{"compound": "aqueous [Pb(C3H4N2)(OH)(H2O)2]⁺", "system": "distorted seesaw, singlet, ligand bound by 1 ring N, protonated at ring N; ligand, in any protonation state: pyrazole", "method": "ωB97M-V/SMD//B3LYP-D4 with no outer waters", "intrinsic atomic orbital charge on Pb [e]": 1.25, "intrinsic atomic orbital charge on the pyrazole ligand [e]": 0.16, "intrinsic atomic orbital charge on the hydroxide ligand [e]": -0.62, "mean intrinsic atomic orbital charge per water ligand [e]": 0.10, "intrinsic atomic orbital charge on the most positive H [e]": 0.423}
{"compound": "[Pb(NO3)2(H2O)2]⁰(aq)", "system": "roughly pentagonal pyramidal, singlet, ligand bound by 4 O; ligand, in any protonation state: nitrate", "method": "ωB97M-V/SMD//B3LYP-D4 with no outer waters", "remark": "a structure keeps a stray imaginary mode", "intrinsic atomic orbital charge on Pb [e]": 1.34, "mean intrinsic atomic orbital charge per NO3 ligand [e]": -0.79, "mean intrinsic atomic orbital charge per water ligand [e]": 0.12, "intrinsic atomic orbital charge on the most positive H [e]": 0.429}